First-principles data

Q: What does r²SCAN give for Ru2ScSn (P4/mmm)?
A: The mean ε2 over 800–2500 nm (interband only, no Drude term) is 9.9.

Task: estimate the r²SCAN result for Pd6TeZr (P4/mmm).
Answer: mean ε2 over 800–2500 nm (interband only, no Drude term) 28

Task: estimate the r²SCAN result for KCuCoSe3 (P21/m).
Answer: mean ε2 over 800–2500 nm (interband only, no Drude term) 7.4

Q: What does r²SCAN give for Ba3CaPt8 (R3m)?
A: The mean ε2 over 800–2500 nm (interband only, no Drude term) is 23.

Q: What does r2SCAN+rVV10 give for MgSb2Zr (Imm2)?
A: The mean ε2 over 800–2500 nm (interband only, no Drude term) is 22.

Task: estimate the r²SCAN result for AlNi6Ta (P6_3/mmc).
Answer: mean ε2 over 800–2500 nm (interband only, no Drude term) 41

Task: estimate the r²SCAN result for BaRhSi3 (I4mm).
Answer: mean ε2 over 800–2500 nm (interband only, no Drude term) 50

Q: What does r²SCAN give for NiIr2 (P-3m1)?
A: The mean ε2 over 800–2500 nm (interband only, no Drude term) is 89.

Task: estimate the r2SCAN+rVV10 result for Bi2SbSc4Se (P2/m).
Answer: mean ε2 over 800–2500 nm (interband only, no Drude term) 11

Task: estimate the r²SCAN result for YPdSn (P-62m).
Answer: mean ε2 over 800–2500 nm (interband only, no Drude term) 21

Task: estimate the r²SCAN result for Hf2CuZn16 (R3m).
Answer: mean ε2 over 800–2500 nm (interband only, no Drude term) 42

Task: estimate the r²SCAN result for Pt9Ga2Sn (P4/mmm).
Answer: mean ε2 over 800–2500 nm (interband only, no Drude term) 24

Q: What does r²SCAN give for Ba4BiSn3O12 (Im-3m)?
A: The mean ε2 over 800–2500 nm (interband only, no Drude term) is 0.00.

Task: estimate the r2SCAN+rVV10 result for La3NbSb5 (P6_3/mcm).
Answer: mean ε2 over 800–2500 nm (interband only, no Drude term) 26

Q: What does r²SCAN give for As3La2Ni4Zn (P-4m2)?
A: The mean ε2 over 800–2500 nm (interband only, no Drude term) is 26.

Task: estimate the r²SCAN result for Rh4Ta2Zn3 (C2/m).
Answer: mean ε2 over 800–2500 nm (interband only, no Drude term) 30

Task: estimate the r²SCAN result for Hf6MoSb2 (P-62m).
Answer: mean ε2 over 800–2500 nm (interband only, no Drude term) 44

Q: What does r²SCAN give for CGaSc2V (P4/mmm)?
A: The mean ε2 over 800–2500 nm (interband only, no Drude term) is 18.

Q: What does r²SCAN give for AuC4Sc6 (Cmcm)?
A: The mean ε2 over 800–2500 nm (interband only, no Drude term) is 19.

Task: estimate the r²SCAN result for Ge2NiSc6 (P-62m).
Answer: mean ε2 over 800–2500 nm (interband only, no Drude term) 27

Q: What does r²SCAN give for Ga11Hf3ZnZr (P4mm)?
A: The mean ε2 over 800–2500 nm (interband only, no Drude term) is 28.

Q: What does r²SCAN give for SrCuSn2 (Cmcm)?
A: The mean ε2 over 800–2500 nm (interband only, no Drude term) is 18.

Q: What does r²SCAN give for CoGa2Al (Cmcm)?
A: The mean ε2 over 800–2500 nm (interband only, no Drude term) is 29.

Task: estimate the r²SCAN result for Cu5Au5In2 (C2/m).
Answer: mean ε2 over 800–2500 nm (interband only, no Drude term) 35